Simulation summary

Calculations on H<sub>6</sub>InGaN<sub>2</sub>F<sub>6</sub> in #8 (+2% biaxial strain in the (001) plane, other dimensions held) with r2SCAN yield an average distance from each atom to its closest neighbor of 1.475 Å, a shortest H–neighbor distance in the first coordination shell of 1.021 Å and a maximum distance from H to its first-shell neighbors of 1.028 Å.
With MACE-MPA-0 (machine-learned potential), we obtain for ScAu6Zn in Cm a transverse sound velocity v<sub>t</sub> of the polycrystalline aggregate of 1.099 km s⁻¹ and a Debye temperature (elastic) of 142.4 K.